DFT results

amorphous In-Ga-Zn oxide (In:Ga:Zn = 3:1:1), Zn atom (bonded to 4 O; 2.27 Å from the defect) at an O vacancy holding one H (charge -1; as H on metal; the missing O was bonded to 2 In and 2 Zn; nearest metals Zn at 1.7 Å, In at 2.2 Å, Zn at 2.3 Å, In at 2.6 Å and Zn at 3.7 Å) by r²SCAN (remark: not checked against measurements; a learned potential made the glass; it may ionize in a larger cell; metals trap two of the electrons, and in HSE06 such forms are almost never as stable as charge +1; without the cell's charged background, about 0.2 eV higher per unit of positive charge; with the core hole its sign may differ) => initial-state ΔBE(Zn 1s) vs. the Zn mean in the defect-free film 0.35 eV, defect-induced initial-state shift in the Zn 1s binding energy of the same atom 0.03 eV
Al(CH3)3 adsorbed on Al/Sc-terminated Al3Sc(111) precovered with 2.5 (MeCp) per nm², slab cell with a surface area of 2.03 nm² by rev-vdW-DF2 (remark: this method missed its lab check on clean surfaces; the surface itself rearranges; may include a further rebuilding of the surface) => energy of adsorption (negative = exothermic) -0.64 eV